{"compound": "Mn15MgSr8Sb16", "space_group": "Cm", "method": "r2SCAN+rVV10", "magnetic moment [μB per atom]": 0.1}
{"compound": "AlPtMgLi", "space_group": "F-43m", "method": "GGA-PBEsol", "calculated density [g/cm^3]": 7.11, "E_hull (compound itself excluded from the hull) [meV atom⁻¹]": -2, "electronic density of states at the Fermi level N(EF) [per eV per atom]": 0.32}
{"compound": "MoNb3Se8", "space_group": "Pm", "method": "rev-vdW-DF2", "E_f [eV atom⁻¹]": -0.8}
{"compound": "Th2CN", "space_group": "R-3m", "method": "r²SCAN", "modulus of rigidity [GPa]": 88, "Young's modulus (Y) [GPa]": 226}
{"compound": "RuCd3Hg8Te12", "space_group": "P1", "method": "r2SCAN+rVV10", "K0 [GPa]": 43}
{"compound": "SiTeS", "space_group": "P2_1/c", "method": "G0W0 from r2SCAN", "bandgap calculated with G0W0 [eV]": 2.70}
{"compound": "WNiP2", "space_group": "P63/mmc", "system": "(0001) surface", "method": "r²SCAN", "remark": "on (0001), nearest to Ni", "H2S dissociation barrier relative to the adsorbed molecule at the r2SCAN level [eV]": 0.12}
{"compound": "Gd2OsAg", "space_group": "P4/mmm", "method": "r²SCAN", "E_f [eV atom⁻¹]": -0.2}
{"compound": "Gd2NiP2", "space_group": "P63/mmc", "method": "r²SCAN", "remark": "the magnetic order is undecided", "magnetic moment [μB per atom]": 2.8}
{"compound": "HgAg2SiSeS3", "space_group": "Cm", "method": "r2SCAN+rVV10", "computed band gap [eV]": 0.7}
{"compound": "NiTeO3", "space_group": "Pnma", "method": "r2SCAN+U", "calculated density [g/cm^3]": 6.63, "E_hull (compound itself excluded from the hull) [meV atom⁻¹]": 44}
{"compound": "As2Te2Se", "space_group": "R-3m", "method": "the Wannier-Mott model (on r2SCAN's masses and permittivity)", "remark": "by the Wannier-Mott model", "computed excitonic binding energy entering the optical bandgap [eV]": 0.00}